DFT results

monoclinic HfO2, molybdenum interstitial defect (Mo_i), spin-1/2 center with charge -1 and roughly C1 symmetry by PBEsol on HSE06 geometries → net spin on all the Hf atoms 0.01 electrons, net spin on all the Mo atoms 0.76 electrons, net spin on all the O atoms 0.23 electrons
HfO4Zr (Pc), oxygen divacancy (VO–VO), polar orthorhombic phase, Hf and Zr in alternate (001) planes, charge -1, spin 1/2, on the O site with 2 Hf and 2 Zr at a mean 2.19 Å and the O site with 2 Hf and 2 Zr at a mean 2.19 Å, about C1 symmetry by DD-PBE0 on HSE06 geometries (remark: this charge is never the stable one) → net spin on all the Hf atoms 0.23 electrons, net spin on all the O atoms 0.26 electrons, net spin on all the Zr atoms 0.51 electrons